Computed values

Within DFT-LDA, Zr₆Ta₃IrRh₂ intermetallic (Cmmm, orthorhombic) (remark: doubtful: it includes the strain energy of another functional's geometry) is found to have an excess enthalpy over a mechanical mixture of P4/mmm Zr₂TaRh and P4/mmm Zr₂TaIr of -4.121 meV per atom.